Simulation summary

HfNi (space group Pnma); r2SCAN; rms group velocity of electrons at the Fermi energy 2.49 10⁵ m/s; ħω_p,a 2.85 eV; plasma frequency for light polarized along b 2.53 eV; plasma frequency along the c axis 3.12 eV